{"formula": "LaPd2Ga2", "sg": "P4/nmm", "case": "r2SCAN structure", "xc": "HSE06 + Boltzmann transport with a constant mean free path", "remark": "the same calculation in r2SCAN missed its lab check; a lower, magnetic state may exist; the mean Hall coefficient's sign depends on the scattering that is assumed; so anisotropic that a polycrystal's value can lie far from the mean", "ordinary Hall coefficient R0 at 295 K in a weak field parallel to a (negative for electron-like carriers) [×10⁻¹⁰ m³/C]": -0.501, "low-field ordinary Hall coefficient RH at 295 K for B ∥ c [×10⁻¹⁰ m³/C]": 0.668, "low-field ordinary Hall constant at 295 K, averaged over field directions (positive if hole-like) [×10⁻¹⁰ m³/C]": -0.112}
{"formula": "Ru", "sg": "P6_3/mmc, hexagonal", "case": "freestanding (10-10) thin film (t = 0.7 nm), 6 atomic layers, both faces Ru-terminated and cut 0.78 Å above the next layer, with 8.7 Cl atoms/nm² adsorbed in an ordered layer on the top face, 300 K, current along [1-210]", "xc": "PBEsol on rescaled r2SCAN geometries", "remark": "not checked against measurements; functionals differ widely on its moments; the adsorbed atoms are so close that they probably repel and overlap", "Sharvin conductance per unit width [G₀/nm]": 12.9, "area-normalized ballistic conductance [×10¹⁵ S/m²]": 1.43, "(G_bal/A)/(G_bal/A)_bulk": 0.971, "conductivity relative to bulk at the same constant relaxation time": 0.579, "ballistic conductance normalised by that of the bare film for the same transport direction": 0.759}